Calculated properties

Crystal; Case; Functional; Remark; Potential energy referenced to the undisturbed surface and a distant projectile [eV]
(2×1)-reconstructed silicon (100) surface with one fluorine atom bonded to each dimer atom; one impact of a neutral 25 eV Xe atom, incident along the surface normal, aim point 0.1 Å from the topmost Si, trajectory 0.59 Å from F (1.5 Å above the top) and 0.10 Å from a top Si, T = 0 K, at peak force on the projectile; r2SCAN+rVV10 on r2SCAN geometries; "not checked against measurements; one trajectory, not a mean"; 4.18